First-principles data

[DFT (PBEsol)] supported Ir_4 cluster on bare m-HfO2(-111), unreacted with the surface (remark: the same calculation in r2SCAN+rVV10 missed its lab check): energy of the heaped or upright form less the flat-lying form = -0.50 eV
[rev-vdW-DF2] Ir_2/α-Al2O3(0001) (clean surface), unreacted with the surface (remark: the same calculation in r2SCAN+rVV10 missed its lab check; the heaped form may be barely stable, or a saddle; the flat form isn't level): energy of the heaped or upright form less the flat-lying form = 0.66 eV